Computed values

URu2Si2(001) surface in I4/mmm, tetragonal
functional: r²SCAN
remark: on (001), next to Si and U
E_ads(dissociated H2, adjacent fragments, r2SCAN): -1.09 eV

Ni3CoTe8(10-11) surface in R-3m, rhombohedral, without spin polarization
functional: r²SCAN
work function: 4.65 eV

tantalum monophosphide(105) surface in I4_1md, tetragonal
functional: r²SCAN
surface energy σ: 2.57 J/m²

ScAg3Hg2(100) surface in C2/m, monoclinic
functional: r²SCAN
work function: 4.27 eV

CdSb2O6 in Pnma, orthorhombic
functional: the study of doping limits (r2SCAN+rVV10, against HSE06's band edges)
n-type doping limit (E_CBM − EF): -1.08 eV
p-type dopability limit above the valence band edge: 1.61 eV

ferroelectric lithium metatantalate
functional: r2SCAN+rVV10
CB to CB+1 separation ΔE at the CBM k-point: 0.00 eV
closest approach in energy of the top valence band to the next lower band around the VBM: 0.00 eV
smallest principal effective mass of holes: 2.82 m0
hole effective mass in the heaviest direction: 3.28 m0
energy separation between the VBM and the opposite-spin valence band edge: 0.00 eV
separation ΔE between the top valence band and the next lower band at the hole band edge: 0.03 eV

ditantalum carbide in P-3m1, trigonal
functional: r²SCAN
volume: 13.9 Å3/atom

Fe3GaSe2 in P63/mmc
functional: r²SCAN
remark: the magnetic order is undecided
maximum atomic magnetic moment μ_max: 3.14 Bohr magnetons
spontaneous magnetization: 0.88 T
absolute value of the spin polarization at EF: 69 %
ferromagnetic stabilization energy relative to the lowest competing magnetic order: 0.0 meV per magnetic atom